Calculations on the etch step (*N)3Si(NH2) + H2O(g) → (*N)3Si(OH) + NH3(g) (H2O replacing NH2) on amorphous Si₃N₄ slab bearing 4.3 NH₂ and 4.3 NH per square nanometer of surface (at the Si that starts bonded to N at 1.73, N at 1.73, N at 1.79 and N at 1.79 Å, whose 1.73 Å bond breaks, 1.16 nm² cell) with HSE06-D3(BJ)//r2SCAN+rVV10 (remark: not checked against measurements; one patch of a glass that a learned potential made; one site of one small amorphous model; the surface is metastable, as it has a lower form) yield an adsorption energy ΔE_ads of the unreacted species (more negative = more strongly bound) of -0.77 eV.
With unimolecular rate theory on ωB97M(2)//PBE0-D3(BJ), we obtain for gaseous Al(dmap)(CH3)2 (10 Pa in 100 Pa of N2, dmap: 1-dimethylamino-2-propoxide) (remark: the same calculation in ωB97M-V missed its lab check on main-group rates) a log₁₀ of the overall single-step unimolecular decomposition rate (s⁻¹) at 100 °C of -22.5, a log₁₀ of the overall single-step unimolecular decomposition rate (s⁻¹) at 200 °C of -15.0, a log₁₀ of the overall single-step unimolecular decomposition rate (s⁻¹) at 300 °C of -10.0, a log₁₀ of the overall single-step unimolecular decomposition rate (s⁻¹) at 400 °C of -6.2 and a temperature at which the overall one-step unimolecular dissociation rate reaches 0.01 s⁻¹ of 535 °C.
With transition-state theory on r2SCAN+rVV10 (no better than guessing on published processes), we obtain for the initial uptake of tetrakis(dimethylamido)hafnium after the inhibitor butanethiol (100 Pa; a layer with a one-molecule gap in each cell wherever it stays) on TiN(111), with a full layer of NH in the places of the next N versus amorphous HfO2 with 6.7 OH per nm² (precursor at 10 Pa) (remark: this method missed its lab check on sticking probabilities; first steps on ideal surfaces, not a film's selectivity; one patch of a glass that a learned potential made; this approach missed its lab check on selectivity; uptake on HfO2 is rough) a log10 of the uptake rate on NH-covered TiN over that on HfO2 (150 °C) of -7.2 and a log10 of the uptake rate on NH-covered TiN over that on HfO2 (250 °C) of -7.3.
With r2SCAN ΔSCF on r2SCAN+rVV10 geometries, we obtain for a C atom (bonded to 3 H and Pt; 4.3 Å above the adsorbate-free surface's top heavy atom; one of 2 alike) of intact adsorbed Pt(MeCp)Me3 on Ir(111)-(2×2) with 0.25 ML of O in fcc sites (coverage 0.98 per nm²) (remark: not checked against measurements) an initial-state part of the C 1s shift (relative to C bonded to 3 H and Pt in gaseous Pt(MeCp)Me3, after adding the adsorbate-free surface's work function) of 1.86 eV.
With r2SCAN+rVV10, we obtain for a single Co atom on unsupported pristine trigonal-prismatic (1H) monolayer WSe₂ at 2% equibiaxial tensile strain (at the transition state for passing through) a vertical distance from the sheet midplane of 1.70 angstrom, a net Bader charge of Co of 0.19 e, an atomic moment of cobalt by Hirshfeld analysis of 1.09 μB, a M_tot of 1 μB, a closest Co–W distance of 2.14 angstrom and a closest Co–Se distance of 2.20 angstrom.
Calculations on CrB-type NbB (Cmcm) with RPBE (remark: not checked against measurements) yield an areal ballistic conductance for transport normal to the (111) plane of 0.503 ×10¹⁵ S/m² and a ballistic conductance per area, mean over all planes of 0.521 ×10¹⁵ S/m².
With rev-vdW-DF2//r2SCAN+rVV10, we obtain for the H adatom on AlN(0001) with 0.75 ML NH₂ and 0.25 ML NH₃ (per top-layer Al atom) (coverage 1.00 per nm²) (remark: not checked against measurements; a self-trapped state could be lower; the gap nearly closes, so it's sensitive to the cell and method; the slab has an unscreened polarization field) an adsorption energy E_ads (negative = exothermic) of -1.19 eV and an adsorption energy with respect to 1/2 H₂(g) of 1.24 eV.
With RPBE//rev-vdW-DF2, we obtain for the reaction SiFI* → SiF* + I* on Co/Si-terminated CoSi(100) (remark: not checked against measurements) a reaction energy with each species adsorbed separately of 0.19 eV.